alpha-quartz SiO2 (P3221), Mg on Si's site next to Zr on Si's site, charge -2, atom: Mg with 4 O at 1.87 to 1.92 Å, part of the defect; r2SCAN; ground-state q_Bader(Mg): 1.66 e